DFT results

[DD-RSH-CAM] cubic Sc₂O₃, Cr-for-Sc substitution, lattice site of multiplicity 8 and Wyckoff letter a, bonded to 6 O, bond lengths averaging 2.12 Å: nearest-neighbour Cr–O distance, charge state -1 = 2.10 Å, off-center displacement of Cr (charge state -1) = 0.00 Å
[r2SCAN+rVV10//rev-vdW-DF2] reaction Ru(EtCp)2* → Ru(EtCp)* + (EtCp)* on Ru(0001) precovered with 7.5 NH per nm², surface cell area 1.59 nm² (remark: the same calculation in rev-vdW-DF2 missed its lab check on clean surfaces' barriers; a lower path, on which other bonds change too, may exist; the path may rise further; only an estimate, as no saddle converged): reaction barrier measured from the adsorbed reactant = 2.18 eV, transition-state energy referenced to the vapor-phase reactant = 0.85 eV
[r²SCAN] Dy-substituted wurtzite GaN (8.33% cation-site substitution), fully relaxed, single Ga₄₄Dy₄N₄₈ SQS, single domain (remark: not checked against measurements): piezoelectric modulus e33 = 1.00 C m⁻², piezoelectric modulus e31 = -0.46 C m⁻², piezoelectric modulus e15 = -0.28 C m⁻², e31,eff of a substrate-clamped thin film = -0.78 C m⁻²
[scalar-relativistic CCSD(T)] single gas-phase pair of neutral C and Ba atoms, most stable electronic state found, E = 0 for the dissociated atoms (remark: not checked against measurements): interatomic potential energy U(r) at r = 1.6 Å = 1.871 eV, interatomic potential energy U(r) at r = 1.8 Å = -0.553 eV, interatomic potential energy U(r) at r = 2 Å = -1.411 eV
[r²SCAN] amorphous In-Ga-Zn oxide (In:Ga:Zn = 1:3:6), O atom (bonded to 2 Ga and 1 Zn; 3.12 Å from the defect) at an O vacancy (charge +2; the missing O was bonded to 1 Ga and 2 Zn; nearest metals Zn at 1.9 Å, Ga at 2.4 Å, Zn at 2.5 Å, Ga at 2.8 Å and Zn at 3.6 Å) (remark: such values missed their lab check; a learned potential made the glass): C_Q (e²qQ/h) of ¹⁷O = 4.86 MHz, η (EFG) = 0.16
[CCSD(T)//PBE0-D3(BJ)] the gas-phase reaction Fe(CO)4(PH3) → Fe(CO)4 + PH3 (remark: a ground state's spin is unsure; the program warned about an electronic state; a large T1 diagnostic): BDE at 298 K = 168.4 kJ/mol
[r2SCAN+rVV10] a shorted capacitor of polar (Pca21) Hf0.5Zr0.5O2 (111) between Ru(0001) electrodes, 6 cation planes thick, ordered alloy, hcp Ru strained to fit the film, abrupt single-domain model, polarization counted from cubic fluorite, with Al in place of all the outermost cations and 1/2 O removed for each outermost cation at its top interface (remark: not checked against measurements): shift in the average of the top and bottom electron barriers on switching the polarization from down to up = -0.16 eV, net energy change on reversing the polarization from down to up = -0.12 J/m2, top-electrode bias that makes the up and down polarization states degenerate, to first order = 0.19 V
[r2SCAN on PBEsol geometries] NiAl (Pm3̄m, no. 221), randomly placed interstitial O atoms, concentration of 6.1 per 100 host sites (remark: not fully relaxed): approximate Ni share of the projected DOS at the Fermi level = 90 %, approximate Al share of the projected DOS at the Fermi level = 8 %, approximate O share of the projected DOS at the Fermi level = 3 %
[r2SCAN ΔSCF on r2SCAN+rVV10 geometries] surface-hydroxylated m-HfO₂(1̄11) (2.3 OH_t and 2.3 OH_br per nm²), surface O atom (bonded to Hf, and to Hf of the adsorbate; 0.1 Å above the adsorbate-free surface's top heavy atom) beside the adsorbed product of the step O-H* + O-Hf(OH)3* → (O)2Hf(OH)2* + H2O (earlier: HfCl4 binds at O-H and loses Cl as HCl, then H2O replaces the grafted group's Cl with OH, releasing HCl (three times)), adsorption density 0.76 nm⁻² (remark: its lab check passed, but had no case like this; the product may have lower forms): O 1s BE (vs. E_vac of the adsorbate-free surface, one-point calibration to experiment) = 535.04 eV, O 1s BE shift from the substrate signal = -0.17 eV, initial-state contribution to the O 1s core-level shift relative to the substrate peak = -0.40 eV, final-state contribution to the O 1s core-level shift relative to the substrate peak = 0.23 eV
[scalar-relativistic ωB97M-V] single gas-phase pair of neutral As and Te atoms, most stable electronic state found, E = 0 for the dissociated atoms (remark: not checked against measurements): interatomic potential energy U(r) at r = 1.4 Å = 36.00 eV, interatomic potential energy U(r) at r = 1.5 Å = 22.93 eV, interatomic potential energy U(r) at r = 1.6 Å = 13.90 eV, interatomic potential energy U(r) at r = 1.8 Å = 3.544 eV, interatomic potential energy U(r) at r = 2 Å = -0.923 eV, interatomic potential energy U(r) at r = 2.2 Å = -2.446 eV
[HSE06] vacant C site near the SiO₂/4H-SiC interface, SiO₂ on both polar faces, 3.8 Å from the SiO₂/4H-SiC(0001) interface (Si face, interface 1), on the SiC side, site bonded to 4 Si (remark: one site in one model; this method missed its lab check; includes rebonding): optical transition level for charge -1 → -2 above EV of 4H-SiC = 3.25 eV, reorganisation energy released in charge state -2 after vertical charge transition from -1 = 0.63 eV, optical transition level for charge -2 → -1 above EV of 4H-SiC = 2.08 eV, reorganisation energy released in charge state -1 after vertical charge transition from -2 = 0.54 eV, mass-weighted atomic displacement on charge capture or emission, ΔQ (-1/-2) = 1.9 amu^½ Å
[HSE06 ΔSCF on r2SCAN+rVV10 geometries] bare amorphous Al2O3, Cl atom (bonded to Al of the surface) of reacted HCl (split into Cl (on Al) and H (on O)), coverage 0.90 per nm² (remark: its lab check passed, but had no case like this; one small patch, and a learned potential made the glass; other products may be lower): Cl 2p3/2 BE (vs. E_vac of the adsorbate-free surface, one-point calibration to experiment) = 204.38 eV